DFT results

With GGA-PBEsol, we obtain for La3RhAl3Sn2 in P-62m a lowest optical phonon at the zone centre (negative if imaginary) of 81.66 cm⁻¹.
With N12-SX, we obtain for the (100) surface of Cs2PbF2Cl2 in I4/mmm (12.2 Å film) a computed band gap of 4.52 eV.
With HSE, we obtain for monoclinic Ag₆Cu₃Al₂In in C2/m, no. 12 a computed band gap of 0.00 eV.
Calculations on a (1 0 0)-oriented monoclinic Co₂Pt surface in C2/m, no. 12 (11.6 Å film) with HSEsol yield a net moment of 1.56 μB/atom.